Computed values

| Crystal | Symmetry | Theory | Result |
|---|---|---|---|
| AcCuIO6 | C2 | r2SCAN shifted to the HSE06 gap | refractive index at 589 nm (at 6° from c) 1.84; refractive index at 589 nm (along b) 1.87; refractive index at 589 nm (nearly perpendicular to the bc plane) 1.93 |
| Bi(HSeO3)(SeO3) | Cc, #9 | r2SCAN+rVV10 shifted to the HSE06 gap | refractive index at 589 nm (at 9° from c) 1.97; refractive index at 589 nm (along b) 1.97; refractive index at 589 nm (nearly perpendicular to the bc plane) 2.10 |
| SrPdF5 | C2/c, #15 | r2SCAN shifted to the HSE06 gap | refractive index at 589 nm (along b) 1.60; refractive index at 589 nm (perpendicular to the bc plane) 1.62; refractive index at 589 nm (along c) 2.43 |
| CsAlP2SeS6 | C2, #5 | r2SCAN+rVV10 shifted to the HSE06 gap | refractive index at 589 nm (perpendicular to the ab plane) 2.16; refractive index at 589 nm (along b) 2.34; refractive index at 589 nm (along a) 2.40 |
| PmSI | R-3m | r2SCAN+rVV10 shifted to the HSE06 gap | refractive index at 589 nm (across c) 2.38; refractive index at 589 nm (along c) 2.31 |
| V5O12 | P1 | r2SCAN+U shifted to the HSE06 gap | refractive index at 589 nm (at 25° from b) 2.65; refractive index at 589 nm (at 36° from c) 2.77; refractive index at 589 nm (at 24° from a) 2.84 |
| Na8Cu5O10 | Cm | r2SCAN shifted to the HSE06 gap | refractive index at 589 nm (along b) 2.58; refractive index at 589 nm (at 9° from a) 1.72; refractive index at 589 nm (nearly perpendicular to the ab plane) 2.90 |
| PdCrSbO6 | P42nm, #102 | r2SCAN+U shifted to the HSE06 gap | refractive index at 589 nm (across c) 2.61; refractive index at 589 nm (along c) 2.80 |
| Ac2HfO2N2 | I4/mmm | r2SCAN shifted to the HSE06 gap | refractive index at 589 nm (across c) 2.66; refractive index at 589 nm (along c) 2.41 |
| Zn5TeSe4 | R3m, #160 | r2SCAN shifted to the HSE06 gap + SOC | refractive index at 589 nm (across c) 2.72; refractive index at 589 nm (along c) 2.77 |
| RbGdHgS3 | Cmcm, #63 | r2SCAN+rVV10 shifted to the HSE06 gap | refractive index at 589 nm (along a) 2.43; refractive index at 589 nm (along b) 2.31; refractive index at 589 nm (along c) 2.54 |
| CuSe3Br | Pmna, #53 | r2SCAN shifted to the HSE06 gap | refractive index at 589 nm (along a) 3.20; refractive index at 589 nm (along b) 2.51; refractive index at 589 nm (along c) 3.05 |